First-principles data

| Compound | Symmetry | Case | Theory | Result |
|---|---|---|---|---|
| Fe₁₀CoPt | #2 | - | EAM (force field) | lowest q = 0 optical phonon frequency ν_opt (minus sign if imaginary) 105.7 cm^-1 |
| ZnAl2O4 spinel | Fd-3m | +1.2% biaxial strain in the (111) plane | r²SCANh | theoretical band-gap energy 5.44 eV |